First-principles data

r2SCAN meta-GGA predicts that C14 Be₂Cr has a hole mass (in the ab plane) of 1.3 m_e and a hole mass (along c) of 1.4 m_e.

r2SCAN+U gives monoclinic MnMgO₂ (P2₁/m) a hole mass (along b) of 1.9 m_e, a hole mass (at 10° from [10−1]) of 7.4 m_e and a hole mass (at 10° from [101]) of 24 m_e.

r2SCAN+rVV10 gives triclinic C₆H₁₆Cl₄N₂O₄Pd (P1̄) a hole mass (at 6° from the normal to the bc plane) of 13 m_e and a hole mass (at 5° from b) of 42 m_e.

r2SCAN+rVV10 gives C7H4O2ClF (P-1) a hole mass (at 5° from a) of 2.6 m_e and a hole mass (at 12° from the normal to the ac plane) of 18 m_e.

r2SCAN+rVV10 predicts that triclinic C₁₆H₁₃FO₂S (P1̄) has a hole mass (at 13° from the normal to the bc plane) of 2.1 m_e, a hole mass (at 24° from [11−1]) of 6.4 m_e and a hole mass (at 11° from [011]) of 13 m_e.

r2SCAN+rVV10 gives C16H21BrO (P21) a hole mass (along b) of 1.8 m_e and a hole mass (at 16° from a) of 31 m_e.

r2SCAN+U+rVV10 gives Ni(CH3O2N2)2·2H2O (C2/c) a hole mass (at 13° from [101]) of 39 m_e.

r2SCAN meta-GGA predicts that monoclinic PdAgO₂ (C2/m) has a hole mass (along b) of 1.4 m_e, a hole mass (at 15° from c) of 1.8 m_e and a hole mass (at 15° from the normal to the bc plane) of 4.0 m_e.

r2SCAN meta-GGA predicts that hexagonal La₃WO₉B (P6₃) has a hole mass (in the ab plane) of 18 m_e and a hole mass (along c) of 4.9 m_e.

r2SCAN meta-GGA gives orthorhombic CoLuH₃ (Cmcm) a hole mass (along a) of 1.3 m_e, a hole mass (along c) of 2.3 m_e and a hole mass (along b) of 3.0 m_e.

r2SCAN meta-GGA predicts that hexagonal HfSbH (P6̄m2) has a hole mass (in the ab plane) of 0.020 m_e and a hole mass (along c) of 1.1 m_e.

r2SCAN meta-GGA predicts that Ba2LaBiO6 (C2/m) has a hole mass (at 4° from c) of 2.6 m_e, a hole mass (along b) of 2.9 m_e and a hole mass (at 4° from the normal to the bc plane) of 6.2 m_e.

r2SCAN meta-GGA predicts that 2-MnP4 (P-1) has a hole mass (at 19° from [1−11]) of 0.98 m_e, a hole mass (at 15° from [110]) of 1.8 m_e and a hole mass (at 19° from [1−1−1]) of 2.3 m_e.

r2SCAN+rVV10 predicts that triclinic AlHgCl₄ (P1̄) has a hole mass (along a) of 2.3 m_e, a hole mass (at 19° from [111]) of 7.7 m_e and a hole mass (at 19° from [01−1]) of 16 m_e.

r2SCAN+rVV10 predicts that orthorhombic NpCdBa₂S₅ (Cmc2₁) has a hole mass (along a) of 1.6 m_e, a hole mass (along b) of 5.4 m_e and a hole mass (along c) of 5.4 m_e.

r2SCAN+rVV10 gives monoclinic C₁₀H₁₆FeN₆O₂ (Cc) a hole mass (at 10° from [101]) of 11 m_e, a hole mass (at 3° from [10−1]) of 14 m_e and a hole mass (along b) of 27 m_e.

r2SCAN meta-GGA predicts that HP-bismuth(III) oxide has a hole mass (in the ab plane) of 6.0 m_e and a hole mass (along c) of 0.78 m_e.

r2SCAN+rVV10 gives monoclinic C₁₃H₉CoNO₅ (C2/c) a hole mass (along c) of 2.8 m_e.

r2SCAN meta-GGA predicts that monoclinic CuTiP₂O₈ (P2₁/m) has a hole mass (along b) of 23 m_e.

r2SCAN meta-GGA gives monoclinic SnCoS (P2₁/c) a hole mass (normal to the ab plane) of 0.35 m_e, a hole mass (along a) of 0.45 m_e and a hole mass (along b) of 0.50 m_e.

r2SCAN+U gives monoclinic U₃Ba₄O₁₀ (C2) a hole mass (along a) of 1.3 m_e, a hole mass (along b) of 2.8 m_e and a hole mass (normal to the ab plane) of 12 m_e.

r2SCAN meta-GGA gives trigonal Th₂N₂S (P3̄m1) a hole mass (in the ab plane) of 0.67 m_e and a hole mass (along c) of 38 m_e.

r2SCAN+rVV10 gives Rb2ZnP2Se6 (P-1) a hole mass (at 24° from [011]) of 1.6 m_e, a hole mass (at 18° from [11−1]) of 2.9 m_e and a hole mass (at 28° from the normal to the bc plane) of 4.3 m_e.

r2SCAN+U predicts that monoclinic WK₃F₇ (Cm) has a hole mass (at 10° from a) of 36 m_e and a hole mass (along b) of 44 m_e.